Simulation summary

* CoGe2Ni3Si2 [Amm2], neutral missing silicon atom (10-fold site), 32-atom cell, from the pure elements: GAM (remark: doubtful: it includes the strain energy of another functional's geometry) energy of formation 3.60 eV